Simulation summary

formula & case & theory & remark & work function shift relative to the uncoated surface [eV] \\
\hline
unmodified molybdenum (110) & ordered monolayer of C6H6O (R-OH → RO* + ½ H2, R = phenyl), 4.09 × 10¹⁴ molecules/cm², 2 per cell & BEEF-vdW on rev-vdW-DF2 geometries & this kind of calculation missed its lab check; such changes were mostly too negative; a ring has leant over, and binds through its carbons & -0.97 \\